Computed values

ordered Ba0.8Sr0.2Te (space group R-3m, rhombohedral), neutral F_i, supercell of 30 atoms by HSE (remark: doubtful: the k-mesh, or the interpolation on it, may be too coarse) → calculated maximum gap around the Fermi energy 2.353 eV
ZrReS4, neutral S vacancy (site 2 of 3) in a sheet, 36-atom cell by HSE → calculated maximum gap around the Fermi energy 0.619 eV, calculated E_LUMO − E_HOMO 0.619 eV
Fr2CdSe2 (space group Ibam, orthorhombic) by GGA-PBEsol → calculated maximum gap around the Fermi energy 1.553 eV, calculated E_LUMO − E_HOMO 1.553 eV
ordered Mg0.25Zn0.75Se0.25Te0.75 (space group Pmm2, orthorhombic), neutral Mg_i, supercell of 32 atoms by HSE → calculated maximum gap around the Fermi energy 1.293 eV, calculated E_LUMO − E_HOMO 1.293 eV